When the reaction [C7H5O2]* + Ru(tmm)(CO)3 → [C7H5O2]Ru(tmm)(CO)2* + CO (Ru(tmm)(CO)3 = tricarbonyl(trimethylenemethane)ruthenium) at a full inhibitor layer of benzoic acid (bound by PhCOOH + OH* → C7H5O2* + H2O; 3.4 per nm²), less one molecule per cell, on amorphous SiO2 film surface with an areal OH density of 4.1/nm² (1.45 nm² surface unit cell) is calculated with r2SCAN+rVV10 (remark: an unconfirmed saddle; one patch of a glass that a learned potential made; the slab has a lower form), the Bader charge of the reacting O atom at the transition state is -1.23 e, the Bader charge of the reacting Ru atom at the transition state is 0.90 e and the Bader charge of the reacting C atom at the transition state is 1.16 e.